Formula	Space group	Case	Method	Remark	Result
θ-Al₂O₃	C2/m	(Hf_{Al}–Mg_{Al}) defect complex, lowest-energy structure taken separately for each charge	HSEsol	not checked against measurements	defect relaxation volume in charge state -1 at EF = E_VBM 16.6 Å3; relaxation volume for q = -1, EF at the CBM 9.4 Å3
monoclinic HfO₂	-	(Ti_{Hf}–Vac_{O}) defect complex, lowest-energy structure taken separately for each charge	r2SCAN meta-GGA	not checked against measurements	V_rel (q = 0) -3.2 Å3
zinc-blende BAs	-	(Be_{B}–Hᵢ) defect complex, lowest-energy structure taken separately for each charge	DD-r²SCAN	the pair may not be bound; not checked against measurements	defect relaxation volume in charge state -2 at EF = E_VBM 12.1 Å3; relaxation volume for q = -2, EF at the CBM 14.2 Å3; minimum dE_f/dε over defect orientations for biaxial tensile strain in the (001) plane, q = -2, EF at the VBM -172 meV/%; upper bound over defect orientations of the formation energy change per unit tensile biaxial strain in the (001) plane, charge -2, Fermi level at VBM -162 meV/%; rate of change of the formation energy with uniaxial-stress tensile strain along [110], q = -2, Fermi energy at the valence band edge, lowest value over orientations -114 meV/%; strain coefficient of the formation energy (tension positive) for uniaxial loading along [110] with free lateral relaxation, most positive over orientations, charge -2, Fermi level at EV -55 meV/%
cubic Sc2O3	Ia-3	Ge on Sc's site next to a vacancy of Sc, in the lowest form on its migration path	r2SCAN meta-GGA	a rival form or path lies close; not checked against measurements	defect relaxation volume in charge state -2 at EF = E_VBM 1.2 Å3; relaxation volume for q = -2, EF at the CBM -1.4 Å3
zinc-blende GaAs	F-43m	Ni on Ga's site, in its lowest form at each charge	r2SCAN meta-GGA	-	defect relaxation volume in charge state -1 at EF = E_VBM -6.2 Å3; relaxation volume for q = -1, EF at the CBM -23.9 Å3; gradient of formation energy against tensile biaxial strain, (001) plane, charge -1, p-type limit (EF at VBM) 32 meV/%; rate of change of the formation energy with uniaxial-stress tensile strain along [110], q = -1, Fermi energy at the valence band edge, lowest value over orientations -1 meV/%; strain coefficient of the formation energy (tension positive) for uniaxial loading along [110] with free lateral relaxation, most positive over orientations, charge -1, Fermi level at EV 32 meV/%
wurtzite ZnO	-	(Na_{Zn}–Si_{Zn}) defect complex, lowest-energy structure taken separately for each charge	DD-r²SCAN	not checked against measurements	defect relaxation volume in charge state +1 at EF = E_VBM 2.8 Å3; relaxation volume for q = +1, EF at the CBM 5.3 Å3; gradient of formation energy against tensile biaxial strain, (001) plane, charge +1, p-type limit (EF at VBM) -68 meV/%; rate of change of the formation energy with uniaxial-stress tensile strain along [100], q = +1, Fermi energy at the valence band edge, lowest value over orientations -35 meV/%; strain coefficient of the formation energy (tension positive) for uniaxial loading along [100] with free lateral relaxation, most positive over orientations, charge +1, Fermi level at EV -7 meV/%
4H-SiC	P6₃mc	(Be_{Si}–Ga_{Si}) defect complex, lowest-energy structure taken separately for each charge	HSE06 hybrid DFT	the spin is unsure; not checked against measurements	V_rel (q = 0) 3.5 Å3; slope of the defect formation energy versus biaxial strain in the (001) plane (tensile positive) for charge state 0 -4 meV/%; rate of change of the formation energy with uniaxial-stress tensile strain along [100], q = 0, lowest value over orientations -45 meV/%; highest slope of formation energy vs. tensile strain among defect orientations, uniaxial stress along [100], charge 0 77 meV/%
wurtzite GaN	P6₃mc	(S_{N}–Vac_{Ga}) defect complex, lowest-energy structure taken separately for each charge	r2SCAN meta-GGA	not checked against measurements	V_rel (q = 0) 9.0 Å3; slope of the defect formation energy versus biaxial strain in the (001) plane (tensile positive) for charge state 0 -160 meV/%; rate of change of the formation energy with uniaxial-stress tensile strain along [100], q = 0, lowest value over orientations -71 meV/%; highest slope of formation energy vs. tensile strain among defect orientations, uniaxial stress along [100], charge 0 -31 meV/%
HfSiO₄	I4₁/amd	(Ti_{Hf}–Vac_{Si}) defect complex, lowest-energy structure taken separately for each charge	DD-r²SCAN	not checked against measurements	defect relaxation volume in charge state -1 at EF = E_VBM 1.7 Å3; relaxation volume for q = -1, EF at the CBM -2.2 Å3
diamond cubic Si	-	(S_{Si}–Se_{Si}) defect complex, lowest-energy structure taken separately for each charge	HSE06 hybrid DFT	-	defect relaxation volume in charge state +2 at EF = E_VBM 6.2 Å3; relaxation volume for q = +2, EF at the CBM 0.5 Å3; gradient of formation energy against tensile biaxial strain, (001) plane, charge +2, p-type limit (EF at VBM) -48 meV/%; rate of change of the formation energy with uniaxial-stress tensile strain along [110], q = +2, Fermi energy at the valence band edge, lowest value over orientations -86 meV/%; strain coefficient of the formation energy (tension positive) for uniaxial loading along [110] with free lateral relaxation, most positive over orientations, charge +2, Fermi level at EV 41 meV/%
rutile SnO₂	P4₂/mnm	(N_{O}–Sb_{Sn}) defect complex, lowest-energy structure taken separately for each charge	r2SCAN meta-GGA	not checked against measurements	V_rel (q = 0) -0.3 Å3; slope of the defect formation energy versus biaxial strain in the (001) plane (tensile positive) for charge state 0 1 meV/%; strain coefficient of the formation energy for uniaxial stress along [100], tension positive, charge state q = 0 0 meV/%
body-centered cubic W	-	(Au_{W}–Vac_{W}) defect complex, at the energy minimum of the migration path	RPBE	the same calculation in PBEsol missed its lab check	relaxation volume -4.6 Å3
α-quartz GeO₂	P3₁21	Laᵢ, at the energy minimum of the migration path	DFT (PBEsol)	a rival form or path lies close; depends on the cell's size; not checked against measurements	defect relaxation volume in charge state +3 at EF = E_VBM 24.3 Å3; relaxation volume for q = +3, EF at the CBM 39.2 Å3
zircon (ZrSiO₄)	-	(S_{O}–Vac_{O}) defect complex, at the energy minimum of the migration path	r2SCAN meta-GGA	not checked against measurements	defect relaxation volume in charge state +2 at EF = E_VBM 9.6 Å3; relaxation volume for q = +2, EF at the CBM 18.5 Å3
Si2N2O	Cmc21	interstitial Co, in the lowest form on its migration path	HSE06 hybrid DFT	a rival form or path lies close; not checked against measurements	defect relaxation volume in charge state +1 at EF = E_VBM -5.3 Å3; relaxation volume for q = +1, EF at the CBM 3.9 Å3
rhombohedral perovskite LaAlO₃	-	(Sr_{La}–Hᵢ) defect complex, lowest-energy structure taken separately for each charge	HSEsol	rough, as the host's stress is far from linear; depends on the cell's size; not checked against measurements	defect relaxation volume in charge state +1 at EF = E_VBM 3.9 Å3; relaxation volume for q = +1, EF at the CBM 2.2 Å3
monoclinic ZrO₂	-	(Cl_{O}–Ta_{Zr}) defect complex, lowest-energy structure taken separately for each charge	r2SCAN meta-GGA	not checked against measurements	defect relaxation volume in charge state -2 at EF = E_VBM 10.3 Å3; relaxation volume for q = -2, EF at the CBM 10.1 Å3; gradient of formation energy against tensile biaxial strain, (001) plane, charge -2, p-type limit (EF at VBM) -360 meV/%; strain coefficient of the formation energy for uniaxial stress along [100], tension positive, charge state q = -2, EF = VBM -153 meV/%
α-quartz SiO₂	-	(C_{Si}–Naᵢ) defect complex, lowest-energy structure taken separately for each charge	r2SCAN meta-GGA	not checked against measurements	defect relaxation volume in charge state +1 at EF = E_VBM -16.6 Å3; relaxation volume for q = +1, EF at the CBM -1.7 Å3; gradient of formation energy against tensile biaxial strain, (001) plane, charge +1, p-type limit (EF at VBM) 41 meV/%; rate of change of the formation energy with uniaxial-stress tensile strain along [100], q = +1, Fermi energy at the valence band edge, lowest value over orientations -21 meV/%; strain coefficient of the formation energy (tension positive) for uniaxial loading along [100] with free lateral relaxation, most positive over orientations, charge +1, Fermi level at EV 69 meV/%
zinc-blende AlAs	F-43m	Te on As's site next to a vacancy of As, in its lowest form at each charge	HSE06 hybrid DFT	not checked against measurements	V_rel (q = 0) -13.4 Å3; min. slope of formation energy vs. (001) biaxial tensile strain across orientational variants of the defect, charge 0 -16 meV/%; upper bound over defect orientations of the formation energy change per unit tensile biaxial strain in the (001) plane, defect charge 0 230 meV/%; rate of change of the formation energy with uniaxial-stress tensile strain along [110], q = 0, lowest value over orientations -24 meV/%; highest slope of formation energy vs. tensile strain among defect orientations, uniaxial stress along [110], charge 0 127 meV/%